First-principles data

A (10-10) slab of RbC8 (rubidium graphite) (space group P6/mmm, hexagonal) (17.1 Å thick layer) was studied in PW91 (remark: doubtful: it includes the strain energy of another functional's geometry), where its surface energy γ equals 2.46 J/m2.
A neutral Al-site vacancy (VAl) (site 2 of 2) in In2GaAl2P5 (space group Cm, monoclinic) (30-atom supercell, referenced to the pure elements) was studied in DFT (LDA) (remark: doubtful: it includes the strain energy of another functional's geometry), where its defect formation energy equals 5.15 eV.